With LDA, we obtain for the indium gallium aluminum arsenide InGa₂AlAs₄ (Pm) a theoretical energy separation between the highest filled and lowest empty states of 0.075 eV.
With HSE06+D3(BJ), we obtain for indium at the selenium position (site 2 of 2) in ε-gallium monoselenide (1-in-16 replacement) a theoretical energy separation between the highest filled and lowest empty states of 0.000 eV.
Calculations on a neutral Se vacancy in Sn2Ge2SeTe3 (R3m) (32-atom cell) with mBEEF (remark: doubtful) yield a theoretical energy separation between the highest filled and lowest empty states of 0.053 eV.
Calculations on neutral interstitial tellurium in Pd₂Te₃Se (P2₁) (24 atoms per supercell) with vdW-DF3-opt2 yield a theoretical energy separation between the highest filled and lowest empty states of 0.000 eV.
Calculations on a neutral aluminum-on-phosphorus antisite defect (site 3 of 4) in Ga₃AlN₂P₂ (P1) (32 atoms per supercell) with HSE06 yield a theoretical energy separation between the highest filled and lowest empty states of 0.000 eV.
With BEEF-vdW, we obtain for cobalt at the silicon position (site 3 of 7) in tin silicide Sn₅Si₇ (Pmm2) (1-in-14 replacement) a theoretical energy separation between the highest filled and lowest empty states of 0.000 eV.
With HSE06, we obtain for the W-Ga compound WGa₄ (Im3̄m) a theoretical energy separation between the highest filled and lowest empty states of 0.079 eV.
With DD-RSH-CAM, we obtain for a neutral Rb vacancy in Rb2PtH6 (Fm-3m) (36-atom cell) a theoretical energy separation between the highest filled and lowest empty states of 0.000 eV, a total spin moment per cell of 1 μ_B and a largest local spin magnetic moment μ_spin of 0.022 μ_B.